Compound; Space group; System; Theory; DOS within ~0.2 eV of E_F [states/eV per atom]; Average electron speed at the Fermi level [10⁵ m/s]
Zr2VRh; P4/mmm; on the lattice of Ta2VRh; optPBE-vdW; 1.109; 3.345